Simulation summary

Compound & Case & Method & Remark & Result \\
\hline
(0001) surface of β-Si$_{3}$N$_{4}$ with NH$_{2}$ and NH coverages of 6.0 and 6.0 nm⁻² & C atom (in C12H29N3Ta; bonded to 2 H, N and C; one of 4 alike) of the adsorbed product of the step N-H* + Ta(NtBu)(NEt2)3 → N-Ta(NtBu)(NEt2)2* + HNEt2, adsorbate coverage of 0.67 per nm² & r²SCAN+rVV10 & the product may have lower forms & bond distance R(C–H) 1.10 Å; bond distance R(C–N) 1.46 Å; r(C-C) 1.52 Å; Δz above the uppermost heavy atom of the adsorbate-free surface 3.2 Å \\
bixbyite Y$_{2}$O$_{3}$ exposing an adsorbate-free (111) plane & C atom (bonded to H and 2 O, and to O of the surface) of intact adsorbed HCOOH, adsorbate coverage of 0.52 per nm² & r²SCAN+rVV10 & at best metastable, as a reacted form is lower & bond distance R(C–H) 1.10 Å; min. C-O bond distance 1.31 Å; largest bond length d(C–O) 1.53 Å; distance from adsorbate C to the bonded surface O atom 1.42 Å; Δz above the uppermost heavy atom of the adsorbate-free surface 1.0 Å \\